According to r2SCAN+SOC, Ca2La4CoNi3 in Cm (-1% biaxial strain in the (001) plane) has a density of states within about 0.2 eV of the Fermi level of 0.795 states/eV per atom, an energy relative to the unstrained cell of 1.462 meV/atom and a mean in-plane stress, positive in tension of -0.821 GPa. According to PBEsol, Na2PbCdCl6 in R3 (+1.5% uniaxial strain along [1-100], other dimensions held) (remark: without LO-TO splitting) has a top optical phonon of 242 cm-1. At the MACE-MPA-0 (machine-learned potential) level, CsK3Pb4O6 in R3 shows an energy of formation of -1.37 eV/atom. At the PBEsol+DMFT level, epsilon-tetramanganese nitride shows a largest lasting moment of a d shell in the paramagnet of 3.865 μB and a largest instantaneous moment of a d shell of 3.955 μB.